Simulation summary

formula & case & functional & remark & Fermi level above the conduction band edge [eV] \\
\hline
Sb-doped 4H-SiC (P6₃mc, 1.56% of C sites substituted, 7.6×10²⁰ cm⁻³) & neutral dopants periodically arranged on hexagonal sites (4 Si neighbors, symmetry 3m), undoped lattice constants from r2SCAN, SOC omitted & DFT (r2SCAN) & not checked against measurements; another form is close in energy, and other methods may prefer it; the Fermi level is uncertain & 0.301 \\
3C-SiC (F-43m) containing 3.0×10²¹ cm⁻³ of substitutional P_C (6.25% of the C sublattice) & without spin-orbit coupling, periodic arrangement of neutral dopant atoms, undoped bulk r2SCAN cell dimensions & TASK on r²SCAN geometries & not checked against measurements; the Fermi level is uncertain & 0.940 \\